Calculated properties

Formula & Symmetry & Functional & Remark & net magnetization [μB/atom] \\
\hline
C3CaNb3 & I4132 & r²SCAN & - & 0.00 \\
CaO8PbV2 & C2 & r²SCAN & - & 0.00 \\
CaGaSbO & R3m & r²SCAN+rVV10 & - & 0.00 \\
LiNPd2Zr3 & Fd-3m & r²SCAN & - & 0.00 \\
NaHTeOF6 & P1 & r²SCAN+rVV10 & - & 0.00 \\
Ac2Mo3S12 & C2/c & r²SCAN & - & 0.00 \\
CuNi12VZn2 & P4/mmm & r²SCAN & the magnetic order is undecided & 0.28 \\
cerium(IV) germanate (CeGeO4) & I41/a & r²SCAN & - & 0.00 \\
BaCeO5 & Pmmm & r²SCAN & - & 0.00 \\
C3Ga2Li3 & P-3m1 & r²SCAN+rVV10 & - & 0.00 \\
ZrCuSi2 & P4/nmm & r²SCAN & - & 0.00 \\
Cr3In2O12 & P21/c & r²SCAN & - & 0.00 \\